Computed values

ScN in Fm-3m (tensile axis ∥ [111], all other σij = 0) was studied in RPBE, where its true stress at 1% tensile strain equals 3.75 GPa, its true stress at 2.5% tensile strain equals 9.42 GPa, its true stress at 5% tensile strain equals 18.7 GPa and its true stress at 7.5% tensile strain equals 27.5 GPa.
Within DFT-r2SCAN, BaTiO3 in P4mm (tetragonal perovskite, pulled along [101] with every other stress component zero) (remark: in r2SCAN the structure is unstable, or nearly so, even before it's strained; past the peak, where the crystal may have given way) is found to have a true stress at 12.8% tensile strain of 7.10 GPa.
BP in F-43m (in tension along [100], other stresses relaxed) was studied in RPBE, where its true stress at 1% tensile strain equals 3.08 GPa, its true stress at 2.5% tensile strain equals 7.69 GPa, its true stress at 5% tensile strain equals 15.2 GPa, its true stress at 7.5% tensile strain equals 22.6 GPa, its true stress at 10% tensile strain equals 29.5 GPa and its true stress at 12.5% tensile strain equals 36.0 GPa.
RuSi in Pm-3m (tensile axis ∥ [211], all other σij = 0) was studied in RPBE (remark: past the first instability in r2SCAN), where its true stress at 7.5% tensile strain equals 13.4 GPa, its true stress at 10% tensile strain equals 16.1 GPa, its true stress at 12.5% tensile strain equals 17.8 GPa, its true stress at 15% tensile strain equals 18.8 GPa, its true stress at 17.5% tensile strain equals 19.5 GPa and its true stress at 20% tensile strain equals 19.6 GPa.
MoSi2 in P6_222 (C40-type, [10-10] tensile loading, transverse and shear stresses relaxed) was studied in DFT-PBEsol (remark: treated as a metal, though r2SCAN gives it a small gap), where its true stress at 14% tensile strain equals 25.1 GPa, its true stress at 15% tensile strain equals 25.0 GPa, its true stress at 16.2% tensile strain equals 24.7 GPa and its true stress at 17.5% tensile strain equals 23.7 GPa.
Ga2O3 in C2/m (isostructural with β-Ga2O3, b < c < a setting, β = 104°, uniaxial deformation normal to (010) without Poisson relaxation) was studied in DFT-PBEsol (remark: past the first instability in r2SCAN), where its true stress at 24% tensile strain equals 31.3 GPa.
WS2 in P6_3/mmc (2H polytype, [0001] uniaxial tension, all other stress components zero) was studied in rev-vdW-DF2, where its true stress at 10% tensile strain equals 1.83 GPa, its true stress at 12.5% tensile strain equals 1.82 GPa and its true stress at 15% tensile strain equals 1.72 GPa.
Within RPBE, an ordered alloy with Te on 1 of 8 N sites in AlN in P6_3mc (wurtzite, charge-neutral Al8N7Te supercell, space group P3m1, uniaxial tension along [0001], other stress components relaxed) is found to have a true stress at 1% tensile strain of 2.82 GPa, a true stress at 2.5% tensile strain of 6.86 GPa, a true stress at 5% tensile strain of 12.9 GPa, a true stress at 6.2% tensile strain of 15.4 GPa, a true stress at 7.5% tensile strain of 17.5 GPa and a true stress at 8.1% tensile strain of 18.0 GPa.
Within RPBE, SiC in P63mc (wurtzite structure, in tension along [0001], other stresses relaxed) is found to have a true stress at 15% tensile strain of 42.9 GPa, a true stress at 16.2% tensile strain of 42.3 GPa and a true stress at 17.5% tensile strain of 40.9 GPa.
TiO2 in P4_2/mnm (rutile structure, uniaxial tensile stress along [100]) was studied in DFT-PBEsol (remark: past the first instability in r2SCAN), where its true stress at 32.5% tensile strain equals 32.1 GPa and its true stress at 35% tensile strain equals 30.9 GPa.
An ordered alloy with Te on 1 of 8 As sites in GaAs in F-43m (F-43m Ga8As7Te cell, zero net charge, [111] tensile loading, transverse and shear stresses relaxed) was studied in DFT-PBEsol, where its true stress at 1% tensile strain equals 0.47 GPa, its true stress at 2.5% tensile strain equals 1.77 GPa, its true stress at 5% tensile strain equals 3.96 GPa, its true stress at 7.5% tensile strain equals 6.10 GPa, its true stress at 10% tensile strain equals 7.95 GPa and its true stress at 12.5% tensile strain equals 9.33 GPa.
ZrN in Fm-3m (uniaxial tension along [111] superimposed on a constant hydrostatic tensile stress of 2 GPa, other stress components relaxed, stress and strain relative to the hydrostatic state) was studied in DFT-PBEsol (remark: past the first instability in r2SCAN), where its true stress at 35% tensile strain equals 86.7 GPa, its true stress at 37.5% tensile strain equals 88.7 GPa, its true stress at 40% tensile strain equals 89.9 GPa, its true stress at 42.5% tensile strain equals 90.5 GPa, its true stress at 45% tensile strain equals 89.8 GPa and its true stress at 47.5% tensile strain equals 88.1 GPa.
Within DFT-PBEsol, AlP in F-43m (in tension along [100], other stresses relaxed) is found to have a true stress at 30% tensile strain of 29.4 GPa.
Si2N2O in Cmc21 (sinoite structure, axes c < b < a, in tension along [100], other stresses relaxed) was studied in DFT-PBEsol, where its true stress at 1% tensile strain equals 2.70 GPa, its true stress at 2.5% tensile strain equals 6.82 GPa, its true stress at 5% tensile strain equals 13.8 GPa, its true stress at 7.5% tensile strain equals 20.7 GPa, its true stress at 10% tensile strain equals 27.5 GPa and its true stress at 12.5% tensile strain equals 34.2 GPa.
Within DFT-PBEsol, In2O3 in Ia-3 (bixbyite (Ia-3), pulled along [111], other stress components allowed to relax) is found to have a true stress at 1% tensile strain of 1.59 GPa, a true stress at 2.5% tensile strain of 3.93 GPa, a true stress at 5% tensile strain of 7.48 GPa, a true stress at 7.5% tensile strain of 10.5 GPa, a true stress at 10% tensile strain of 12.8 GPa and a true stress at 12.5% tensile strain of 13.9 GPa.
Within DFT-PBEsol, an ordered alloy with Ru on 1 of 16 Cu sites in Cu in Fm-3m (charge-neutral Cu15Ru supercell (Im-3m) under uniaxial tensile stress along [110]) is found to have a true stress at 8.1% tensile strain of 5.43 GPa, a true stress at 8.8% tensile strain of 5.22 GPa and a true stress at 10% tensile strain of 4.39 GPa.